DFT results

Crystal & System & Theory & Remark & In 3d chemical shift in binding energy, referenced to the average of all In sites in the defect-free film [eV] \\
\hline
InGaZnO$_{4}$ in a low-density amorphous state at 4.75 g/cm³ & In atom (neighbours O at 2.13, 2.14, 2.14, 2.23 and 2.29 Å; H at 1.90 Å; nearest metal Zn at 2.99 Å; 1.9 Å from the defect) at interstitial H (charge -1; as H on metal; nearest metals In at 1.9 Å, In at 1.9 Å, Ga at 3.2 Å, Ga at 3.2 Å and Zn at 3.3 Å) & LAK ΔSCF on r²SCAN geometries & not checked against measurements; a learned potential made the glass; usually not the lowest form at this charge; includes a lasting rearrangement of the glass; without the cell's charged background, about 0.2 eV higher per unit of positive charge & -0.30 \\